Calculated properties

| compound | system | method | shortest P-Ir distance from the solute [angstrom] | shortest P-Al distance from the solute [angstrom] | Bader charge of solute P [e] | phosphorus solute atomic volume from Voronoi analysis [Å^3] |
|---|---|---|---|---|---|---|
| Σ3 (111)[1-10] symmetric tilt CSL boundary in CsCl-type IrAl with Ir substituted by P | most stable site, one solute atom per 0.62 nm² | DFT-r2SCAN | 2.25 | 2.66 | -1.04 | 15.6 |